formula  case  functional  remark  result
C in place of one N atom 2.4 Å below the N-terminated ε-TaN(10-11) surface  -  rev-vdW-DF2  this method missed its lab check on pure metals; reference state: run without spin, though it may be magnetic  segregation energy relative to the equivalent site 4.8 Å below the surface (negative if this site is favored) -0.11 eV
gas-phase reaction TaF4(NEt2) → TaF4 + NEt2  -  a collision-limit estimate on PBE0-D3(BJ)  not checked against measurements  upper limit of log10 k∞ (k∞ in s⁻¹) at 200 °C -18.2; upper limit of log10 k∞ (k∞ in s⁻¹) at 300 °C -11.6; upper limit of log10 k∞ (k∞ in s⁻¹) at 400 °C -6.9
a single Rh adatom on bare TiN(100)  -  r2SCAN+rVV10  the program warned about an electronic state  d_min(adatom–N) at the lowest-energy adsorption site 1.91 Å; vertical distance above the outermost atom of the clean surface, at the minimum-energy site 1.72 Å; net atomic charge from Bader analysis at the most stable site -0.45 e; absolute Hirshfeld spin moment of the adatom at its most stable site 0.00 μB
H-covered Si(001)-(2×1) with unrebonded SB step edges, apart from the reacting sites  reaction CH3* + H* → CH4(g) (recombinative desorption) at two neighbouring atoms of a step's edge (Si-CH3 and Si-H), 4.73 nm² supercell  HSE06-D3(BJ)//r2SCAN+rVV10  r2SCAN+rVV10 missed its lab check on barriers; a spin crossing wasn't calculated; a state with two lone dangling bonds may have a lower, spin-polarized form  activation energy barrier (Ea) 2.99 eV
methylated silica glass (SiCOH) with equal numbers of methyl groups and Si atoms (simulation cell Si₂₂C₂₂O₃₃H₆₆)  one CO2 molecule, lowest-energy site in one cell, centered 1.25 Å from the nearest atom of the pristine glass, shortest contact O–H 2.53 Å  r2SCAN on r2SCAN+rVV10 geometries  not checked against measurements; the glass is a bond-switching model  dissolution energy (referenced to the free gas, negative if favorable) -0.12 eV
bare (001)-oriented C54 TiSi₂ compared to amorphous SiO₂ having 4.1 OH sites per square nanometer  initial uptake of tricarbonyl(trimethylenemethane)ruthenium after the inhibitor butanal (100 Pa; a layer with a one-molecule gap in each cell wherever it stays), P_prec = 10 Pa  transition-state theory on r2SCAN+rVV10 (no better than guessing on published processes)  this method missed its lab check on sticking probabilities; first steps on ideal surfaces, not a film's selectivity; one patch of a glass that a learned potential made; the reference surface relaxed to a lower form; the slab has a lower form; this approach missed its lab check on selectivity; uptake on TiSi2(001) may be too low  log₁₀ of the uptake-rate ratio of TiSi₂(001) to SiO₂ at 150 °C -11.6
zinc-blende silicon carbide  Hᵢ-V_Si complex, 3C polytype, charge 0, spin 3/2, about C3v symmetry, nucleus: Si with 4 C at 1.85 to 1.89 Å, 1.85 Å from the atom with the most spin, mean of 6 alike  PBEsol on HSE06 geometries  a state with opposed spins is lower; not HSE06's ground state  spin-up minus spin-down electron count in the atom's Voronoi cell 0.014 electrons
the bcc Mo(110) / Os2Al3-type Os2Al3(110) junction  listed from the bottom up, matched at 13:3 surface cells, strained by up to 1.9%, each crystal's close-packed rows turned from the last one's by 2°  r2SCAN + Landauer transport  this method missed its lab check on sharp joins of pure metals; an idealized interface  areal resistance 2.81 fΩ m²; average electron reflection coefficient, incident from the bottom Mo 78.9 %; mean backscattering probability for electrons from the upper Os₂Al₃ 56.3 %; Landauer G/A 0.2403 ×10¹⁵ S/m²